First-principles data

LuTaO4 (I41/a)
functional: r2SCAN
hole mass (harmonic mean over directions): 2.031 m_e

LiZn2AlO4 (I-42m, tetragonal)
functional: PBEsol
hole mass (harmonic mean over directions): 0.963 m_e
shear modulus (Hill average): 47.10 GPa
Young's modulus (Hill average): 125.2 GPa
elastic constant C11: 152.5 GPa
elastic constant C12: 98.02 GPa